PBEsol run on a (111) superlattice of rock-salt MgO and ZnO, 2 and 2 cation planes in turn, stress-free, space group R-3m, pseudocubic axes a ≤ b ≤ c, single domain at 0 K and fixed strain (remark: not checked against measurements; r2SCAN+rVV10 misses the rise in permittivity seen in real (Be,Mg)O films) finished: mean static permittivity = 16.6, static permittivity normal to the layers = 14.7, static permittivity along a = 16.6, static permittivity along b = 16.6, static permittivity along c = 16.6
HSE06 run on O_i in a-In-Ga-Zn-O (In:Ga:Zn = 3:1:2), at a site where it rests at charge 0 as a peroxide ion, with O bonded to Zn at 1.93 Å, In at 2.44 Å, and O bonded to In at 2.27 Å, In at 2.31 Å, In at 2.32 Å (remark: a learned potential made the glass; not checked against measurements, and a related check on crystals missed; the RPA puts such levels lower in energy; one site in one model; includes a lasting rearrangement of the glass) finished: transition level below conduction band (0/-2) = 1.08 eV
PBEsol run on hydroxylated (101) face of α-cristobalite SiO2 with 4.9 OH nm⁻² present as single silanols, band of the O-H stretch of hydrogen-bonded OH bonded to Si (one mode per cell) at the reacting site after the step O-HfCl3* + H2O2 → O-HfCl2(OOH)* + HCl (earlier: HfCl4 binds at O-H and loses Cl as HCl), 1.6 nm² cell (remark: not checked against measurements; the product may have lower forms; rough, from few k-points) finished: infrared intensity (per cell, summed over both in-plane directions) = 1500 km/mol
RPBE//rev-vdW-DF2 run on reaction HCOOH* → HCO* + OH* on Rh(211) precovered with 1.7 hfac per nm², 1.78 nm² cell, hfac: hexafluoroacetylacetonate (remark: not checked against measurements; the layer has a lower arrangement that the search missed; the search may have missed a lower arrangement of the layer) finished: reaction energy (each species adsorbed separately) = -0.49 eV
r²SCAN+rVV10 run on hydroxylated monoclinic ZrO2(-111), with 4.5 bridging OH per nm², band of the bend of OH bonded to two Zr (the higher in wavenumber of 2 such; one mode per cell) at the reacting site before the step O-HfCl3* + H2O → O-HfCl2(OH)* + HCl (earlier: HfCl4 binds at O-H and loses Cl as HCl), 1.3 nm² cell (remark: such values missed their lab check in r2SCAN+rVV10) finished: harmonic wavenumber = 797 cm-1, harmonic wavenumber with D in place of H = 598 cm-1
r2SCAN run on monoclinic hafnium oxide, C_O-Si_Hf associate, on the O site with 3 Hf neighbours at a mean 2.08 Å, net spin 1 μB at charge +3 and 0 μB at charge +2 (remark: it has rearranged away from the named sites; this method missed its lab check) finished: transition level above valence band (+3/+2) = 1.90 eV, transition level below conduction band (+3/+2) = 2.68 eV
r²SCAN+rVV10 run on B3-type GaN with cation-site occupancies of 8.33% Be and 8.33% Zr, stress-free, one quasi-random Ga40Be4Zr4N48 cell finished: mean Bader charge of Ga = 1.64 e, mean Bader charge of Zr = 2.28 e, mean Bader charge of Be = 1.73 e, mean Bader charge of N = -1.70 e
transition-state theory on RPBE with r²SCAN+rVV10's prefactor run on a single W adatom on Cu(111) with Mg in a quarter of its top layer (remark: not checked against measurements; functionals disagree on its spin; the added element's arrangement is assumed) finished: rate per path of hopping in the easiest direction (25 °C) = 0.21 s⁻¹, rate per path of hopping in the easiest direction (100 °C) = 89 s⁻¹, rate per path of hopping in the easiest direction (250 °C) = 88000 s⁻¹, rate per path of hopping in the easiest direction (400 °C) = 4e+06 s⁻¹
DLPNO-CCSD(T)/CBS//B3LYP-D4 plus ωB97M-V/SMD solvation run on Si-Si bond of the silicon cluster model SiH3-SiH3 undergoing oxidation by HO2⁻ in aqueous solution, no further explicit waters, etchant at 1 mol/L, multistep oxidation (remark: this method missed its lab check; with so few waters the barrier may be far off) finished: Gibbs energy barrier at 25 °C (largest rise from the reactants or any minimum reached first) = 31.3 kJ/mol, log10 of the Eyring rate per bond in s⁻¹ (25 °C, 1 mol/L of etchant) = 7.3
LDA run on PtSSe on PtS2 with the Se plane at the interface (Se-Pt-S upward), AbC AbC stacking, sites lettered from the bottom, anions in capitals, strained to a common lattice (remark: not checked against measurements) finished: interlayer spacing between the facing atomic planes = 2.352 Å, electrostatic potential step (vacuum above minus below) = -405.0 mV, interlayer shear mode of rigid layers = 36.3 cm-1, interlayer breathing mode of rigid layers = 32.9 cm-1
r²SCAN ΔSCF on r²SCAN+rVV10 geometries run on (2×2)-O_fcc/Ir(111) at θ_O = 0.25, N atom (bonded to H and 2 C, and to Ir of the surface) of intact adsorbed HNEtMe, coverage 0.98 per nm² (remark: its lab check passed, but had no case like this) finished: core-level N 1s binding energy (from the Fermi level, calibrated to one measured line) = 399.64 eV
HSE06//r²SCAN+rVV10 run on OH/H-terminated GaN(10-10) (OH on every top Ga, H on every top N) with 1.0 OH nm⁻² exchanged for Cl, reaction OH(surface) + HCl(g) → Cl(surface) + H2O(g), 0.99 nm² cell (remark: not checked against measurements) finished: mean reaction energy (from zero up to this coverage) = -0.55 eV
r2SCAN run on Co atom inserted into amorphous TeO2, charge +2, mean over cells (remark: a learned potential made the glass) finished: Bader charge of Co (at the start of migration) = 1.35 e, net spin moment (at the start of migration) = 3 μB, distance from Co to its nearest atom (at the start of migration) = 1.90 Å, strain energy of the glass (at the start of migration) = 2.17 eV
DD-PBE0 on HSE06 geometries run on periclase (magnesium oxide), N_O-V_Mg associate, charge +1, spin 1, about Cs symmetry, nucleus: O with 5 Mg at 1.98 to 2.07 Å, 2.54 Å from the atom with the most spin, mean of 2 alike finished: isotropic ¹⁷O hyperfine coupling a = -9.09 MHz, axial ¹⁷O hyperfine coupling b (A∥ = a + 2b) = -4.38 MHz, quadrupole coupling eQVzz/h of ¹⁷O = 1.23 MHz, net spin on the atom (in its Voronoi cell) = 0.047 electrons
r²SCAN on HSE06 geometries run on zinc-blende indium phosphide, C_P-P_In associate, charge 0, spin 1/2, about Cs symmetry, nucleus: In with 4 P at 2.56 to 2.58 Å, 2.58 Å from the atom with the most spin (remark: the isotropic part lacks core polarization; in a test radical the isotropic part was over 25% off the all-electron value) finished: isotropic ¹¹⁵In hyperfine coupling a = 222 MHz, axial ¹¹⁵In hyperfine coupling b (A∥ = a + 2b) = 11.8 MHz
HSE06 run on interstitial H near the interface of HfO2/SiO2 on Si(001), 1.3 Å into the amorphous SiO2 from interface 1, the upper (001) face of Si against SiO2, bonded to 1 Si at charge +1, bonded to 1 Si at charge -1, Fermi level at the VBM of Si, against H2 molecules (remark: one site in one model; its rebonding leaves an atom further out short of a bond; not checked against measurements) finished: formation energy (charge 0) = 1.20 eV
harmonic transition-state theory on RPBE//rev-vdW-DF2 run on SiHBr3* dissociation to SiHBr2* + Br* over the hexagonal MoSi2(10-11) surface with Si termination (remark: the surface itself rearranges; a bond is so stretched that an adsorbate may be little more than its pieces; the saddle is mainly another motion than the bond's breaking; further bonds break past the saddle) finished: log10 of the backward rate constant in s⁻¹ (300 °C, per site at unit coverages) = 3.1
rev-vdW-DF2 run on substitutional Rh at the Co site 0.9 Å below the Co/Si-terminated CoSi(100) surface finished: height of Rh above the clean surface's top atoms = -0.77 Å, displacement of Rh from the lattice site = 0.10 Å, distance from Rh to the nearest Si = 2.40 Å, distance from Rh to the nearest Co = 2.72 Å, Bader charge of Rh = -0.95 e, largest displacement of a host atom = 0.12 Å
r²SCAN+rVV10 run on bare α-Al2O3(0001), reaction SiCl4 → SiCl3* + Cl* (dissociative adsorption), 1.37 nm² cell finished: change in the cell's outward dipole (with the products adsorbed, from the surface before the step) = -0.40 e Å
DD-r²SCAN run on wurtzite aluminum nitride, Ca_Al-O_N associate, in its lowest form at each charge (remark: not checked against measurements) finished: lowest principal value of the elastic dipole (positive if it expands the crystal) (charge +1, Fermi level at the valence band top) = 10.6 eV, middle principal value of the elastic dipole (positive if it expands the crystal) (charge +1, Fermi level at the valence band top) = 14.1 eV, highest principal value of the elastic dipole (positive if it expands the crystal) (charge +1, Fermi level at the valence band top) = 17.2 eV
RPBE on r²SCAN geometries run on HfN (hafnium nitride) (Fm-3m, #225), point defect K_Hf, rich limits set by the pure elements or spontaneous vacancies, ignoring other compounds (remark: not checked against measurements) finished: solution energy (Hf-rich, K from bulk K) = 3.51 eV, solution energy (N-rich, K from bulk K) = 2.75 eV
r²SCAN+rVV10 run on HF-adsorbed β-Si3N4(0001) (rearranged, initially clean, 4.7 molecules/nm²), 1.50 nm² cell (remark: a rebuilt layer, which a real surface needn't reach; from a provisional projection) finished: mean ICOHP of the intact back bonds to Si before the modification (surface N bonded to 1 H of the added atoms) = -8.09 eV, mean ICOHP of the intact back bonds to Si after the modification (surface N bonded to 1 H of the added atoms) = -8.63 eV
RPBE//rev-vdW-DF2 run on Zn(C2H5)2* on hfac-precovered Ru(0001) (1.3 hfac/nm²), 1.59 nm² cell, hfac: hexafluoroacetylacetonate (remark: the same calculation in rev-vdW-DF2 missed its lab check on clean surfaces; an adsorbed state may be short-lived; it may split as it lands) finished: adsorption energy (negative if bound) = 0.32 eV
binary-encounter-Bethe (BEB) theory on G0W0 levels//ωB97X-D3(BJ) run on gaseous IrMeCl2, name: dichloro(methyl)iridium (remark: not checked against measurements) finished: peak total electron-impact ionization cross section = 16.6 Å², electron energy at the peak of the ionization cross section = 70 eV